Calculations on the (120) surface of Cu2ZnSiS4 (Pmn21) with DFT (r2SCAN) (remark: on (120), next to S and Zn) yield a barrier to splitting gaseous H2 in r2SCAN of 1.332 eV, a barrier to splitting adsorbed H2 in r2SCAN of 1.39 eV, a transition-state energy for splitting H2 in r2SCAN of 1.33 eV and an energy of H2's fragments side by side in r2SCAN of 1.33 eV. Calculations on a (10-11)-oriented NiV12 surface (No. 166) with the study of a molecule's splitting in DFT (r²SCAN, on a path from the gas that only a learned potential relaxed) (remark: on (10−11)) yield a barrier to splitting gaseous H2 in r2SCAN of 0 eV. With DFT (r2SCAN), we obtain for a (11-1)-oriented Ga2Pd2Mg7 surface (No. 12) (remark: on (11−1), next to Pd) a barrier to splitting gaseous H2 in r2SCAN of 0.366 eV and a transition-state energy for splitting H2 in r2SCAN of 0.37 eV. With DFT (r2SCAN), we obtain for a (11-20)-oriented ordered HgTe0.2S0.8 surface (No. 156) (remark: on (11−20), next to Hg and S) a barrier to splitting gaseous H2 in r2SCAN of 1.011 eV, an energy of H2's fragments side by side in r2SCAN of 0.52 eV and a transition-state energy for splitting H2 in r2SCAN of 1.01 eV. Calculations on the (01-12) surface of GaSnO2 (R-3m) with DFT (r2SCAN) (remark: on (01−12), next to Ga and O) yield a barrier to splitting gaseous H2 in r2SCAN of 0.775 eV and a transition-state energy for splitting H2 in r2SCAN of 0.78 eV. With DFT (r2SCAN), we obtain for the (100) surface of Ag2CdSnSe2S2 (C2) (remark: on (100), next to Ag and S) a barrier to splitting gaseous H2 in r2SCAN of 1.528 eV, an energy of H2's fragments side by side in r2SCAN of 1.39 eV and a transition-state energy for splitting H2 in r2SCAN of 1.53 eV. Calculations on a (100)-oriented HgCu2SiTe2S2 surface (No. 5) with DFT (r2SCAN) (remark: on (100), next to Cu and S) yield a barrier to splitting gaseous H2 in r2SCAN of 1.527 eV and an energy of H2's fragments side by side in r2SCAN of 1.47 eV. Calculations on a (100)-oriented Al8Cu4Nd surface (No. 139) with DFT (r2SCAN) (remark: on the Al side of (100), next to Al and Cu) yield a barrier to splitting gaseous H2 in r2SCAN of 0.428 eV, an energy of H2's fragments side by side in r2SCAN of -0.53 eV and a transition-state energy for splitting H2 in r2SCAN of 0.43 eV. Calculations on a (0001)-oriented WInO4 surface (No. 164) with DFT (r2SCAN) (remark: on (0001), next to O and W) yield a barrier to splitting gaseous H2 in r2SCAN of 1.502 eV, a barrier to splitting adsorbed H2 in r2SCAN of 1.56 eV, a transition-state energy for splitting H2 in r2SCAN of 1.50 eV and an energy of H2's fragments side by side in r2SCAN of 0.48 eV. With DFT (r2SCAN), we obtain for the (010) surface of GaAlTe3 (Cc) (remark: on (010), nearest to Ga and Te) a barrier to splitting gaseous H2 in r2SCAN of 1.002 eV, a transition-state energy for splitting H2 in r2SCAN of 1.00 eV and an energy of H2's fragments side by side in r2SCAN of 0.68 eV. With DFT (r2SCAN), we obtain for a (111)-oriented PbLi3 surface (No. 225) (remark: on (111), next to Li and Pb) a barrier to splitting gaseous H2 in r2SCAN of 0.68 eV, an energy of H2's fragments side by side in r2SCAN of 0.41 eV and a transition-state energy for splitting H2 in r2SCAN of 0.68 eV. Calculations on a (111)-oriented PdBaGe surface (No. 198) with the study of a molecule's splitting in DFT (r²SCAN, on a path from the gas that only a learned potential relaxed) (remark: on the first side of (111)) yield a barrier to splitting gaseous H2 in r2SCAN of 0 eV.